Simulation summary

## tetragonal calcium nickel oxide CaNi9O10 (P4/mmm, No. 123)
r²SCAN+U+rVV10 results
shear modulus μ: 105 GPa
tensile modulus: 268 GPa

## tetragonal rhodium niobium oxide RhNb2O6 (P42/mnm, No. 136), (001) surface plane
r2SCAN results
work function: 5.47 eV

## hexagonal sodium hafnium nitride NaHf3N4 (P63mc, No. 186)
r2SCAN results
enthalpy of formation: -1.72 eV per atom

## orthorhombic cesium strontium antimonide CsSrSb (Pnma, No. 62), (100) surface plane
HSE06, as a correction to r²SCAN+rVV10 results
remark: edges about 0.3 eV deeper on a face of like energy
ionization energy I from DFT-HSE06: 2.68 eV
HSE06 electron affinity of the most stable surface: 0.49 eV

## Al17P18H3 (Cm)
HSE06 results
calculated minimum vertical gap between the valence and conduction bands: 2.27 eV

## monoclinic sodium calcium hafnium telluride Na2CaHfTe4 (P2/m, No. 10)
r2SCAN results
average volume per atom: 30.6 Å3/atom

## orthorhombic scandium hafnium oxide Sc2HfO5 (Cmc21, No. 36)
r²SCAN, of the electrons alone, at long wavelengths results
birefringence δ: 0.050
index of refraction: 1.970

## orthorhombic thallium palladium selenide Tl2Pd3Se4 (Fmmm, No. 69)
r²SCAN+rVV10 results
enthalpy of formation: -0.42 eV per atom

## W2O5 (C2/c), (20-1) surface
r2SCAN results
specific surface energy: 1.18 J m⁻²

## rhombohedral potassium sodium tin oxide K3NaSn4O6 (R3, No. 146)
HSE06 results
net spin moment: 0.00 μB/atom

## triclinic PbCu7Mn4AlGe3Se16 (P1, No. 1)
r2SCAN results
shear modulus μ: 18 GPa
tensile modulus: 49 GPa

## Pd9Au2Hg2InSb2 (Amm2)
r2SCAN results
crystal density: 12.30 g/cm³
energy relative to competing phases: 57 meV atom⁻¹
atomization energy per atom: 3.58 eV per atom
electronic density of states at the Fermi level N(EF): 0.29 per eV per atom